Q: What does r²SCAN give for YAuAgAl (Imm2, no. 44)?
A: The calculated energy gap is 0.0 eV.

Task: estimate the HSE06 result for ordered Sn$_{0.125}$Si$_{0.875}$ (P$\bar{4}$m2, no. 115) (biaxially strained by +1% in the (001) plane, cell otherwise fixed).
Answer: calculated energy gap 0.9 eV

Q: What does HISS give for 1T-MnSe2 (P-3m1)?
A: The calculated energy gap is 0.0 eV.

Task: estimate the r2SCAN+SOC result for YNbS$_{4}$ (P2/c, no. 13).
Answer: calculated energy gap 1.0 eV

Q: What does BLYP give for Ti$_{3}$IrCo$_{2}$ (P4/mmm, no. 123)?
A: The calculated energy gap is 0.0 eV.

Task: estimate the HSE06 result for Sc$_{2}$YAlN$_{4}$ (P4mm, no. 99) (keeping the Sc$_{2}$InAlN$_{4}$ lattice).
Answer: calculated energy gap 0.9 eV

Task: estimate the mBJ result for LaMnSbO$_{6}$ (P312, no. 149) ((10$\bar{1}$0) biaxial strain, ε = -3%).
Answer: calculated energy gap 3.4 eV

Task: estimate the r²SCAN result for InNbO4 (C2/m).
Answer: calculated energy gap 4.0 eV

Task: estimate the GW (G₀W₀@HSE06) result for SiBr3 (R-3).
Answer: calculated energy gap 7.1 eV

Q: What does HSE06 give for MoSi2-type Au$_{2}$Al ((110) biaxial strain, ε = +1%)?
A: The calculated energy gap is 0.0 eV.
In experiments on unstrained Au2Al (phase not stated), the band gap is 0 eV (metallic, no gap).

Task: estimate the r²SCAN result for TaVGe (Fmmm, no. 69).
Answer: calculated energy gap 0.0 eV

Q: What does r2SCAN0 give for RbKTl2Br2Cl2 (P2/m)?
A: The calculated energy gap is 5.2 eV.

Q: What does HSE06 give for Ru3ZnSiGe (I4/mmm)?
A: The calculated energy gap is 0.0 eV.

Q: What does DD-RSH-CAM give for Li$_{7}$TaO$_{6}$ (R3, no. 146) ((11$\bar{2}$0) biaxial strain, ε = -0.75%)?
A: The calculated energy gap is 8.1 eV.

Task: estimate the DD-r2SCANH result for Mg$_{2}$In$_{2}$O$_{5}$ (R3m, no. 160) (uniaxially strained by +3% along [0001], zero transverse strain).
Answer: calculated energy gap 4.1 eV

Q: What does GGA-PBEsol give for CaAgZn$_{2}$Al (Imm2, no. 44) (keeping the SrAgZn$_{2}$Al lattice)?
A: The calculated energy gap is 0.0 eV.

Task: estimate the M06-SX result for ScHf$_{5}$ (P$\bar{6}$2m, no. 189).
Answer: calculated energy gap 0.0 eV

Q: What does SCAN give for Pd$_{3}$In (Pm$\bar{3}$m, no. 221)?
A: The calculated energy gap is 0.0 eV.

Task: estimate the SOGGA11-X result for Cd2GaPN4 (Pmn21).
Answer: calculated energy gap 4.0 eV

Task: estimate the DD-RSH-CAM result for KSrBi (F$\bar{4}$3m, no. 216).
Answer: calculated energy gap 1.4 eV

Task: estimate the DD-r2SCANH result for HfZrO4 (I-4m2).
Answer: calculated energy gap 6.7 eV

Q: What does HSE06 give for Ba$_{2}$Se$_{2}$S (Cmc2$_{1}$, no. 36)?
A: The calculated energy gap is 2.6 eV.

Q: What does HSE06 give for CoSb$_{2}$ (I4/mcm, no. 140)?
A: The calculated energy gap is 0.0 eV.
In experiments on CoSb2 (P21/c), the band gap is 0.17 eV (thermal gap).

Task: estimate the HSE12 result for HfNb5Pd2 (Immm).
Answer: calculated energy gap 0.0 eV

Task: estimate the HSE06+D3 result for Sr4SeSBr4 (C2/m).
Answer: calculated energy gap 4.5 eV

Q: What does HSE06 give for MnTeF (P3m1) (on the lattice of MnSeF)?
A: The calculated energy gap is 0.0 eV.

Q: What does HSE06 give for YSn$_{2}$N$_{3}$ (I4/mmm, no. 139)?
A: The calculated energy gap is 0.0 eV.

Task: estimate the HSE12s result for Lu3Al (Pm-3m).
Answer: calculated energy gap 0.0 eV

Q: What does r²SCAN give for Fr$_{2}$NaScBr$_{2}$Cl$_{4}$ (I4/mmm, no. 139) (keeping the Fr$_{2}$AgScBr$_{2}$Cl$_{4}$ lattice)?
A: The calculated energy gap is 4.0 eV.

Task: estimate the HSE06 result for Ca3S2Te (P-3m1).
Answer: calculated energy gap 2.1 eV

Q: What does vdW-DF2 give for InB$_{4}$NAs$_{4}$ (R3m, no. 160) ((10$\bar{1}$0) biaxial strain, ε = +2.4%)?
A: The calculated energy gap is 0.0 eV.

Task: estimate the HSE06 result for Sc$_{2}$YAl$_{2}$N$_{5}$ (R3m, no. 160).
Answer: calculated energy gap 1.2 eV